| compound | symmetry | theory | ΔHf [eV/atom] |
|---|---|---|---|
| Sr2LuBiO6 | P21/c | r²SCAN+rVV10 | -2.75 |
| Zr5CuBi3 | P63/mcm | r2SCAN meta-GGA | -0.48 |
| I1 O5 Sb1 | C2/c | HSE06 hybrid DFT | -0.60 |
| Rh2TaGa | Fm-3m | r2SCAN meta-GGA | -0.59 |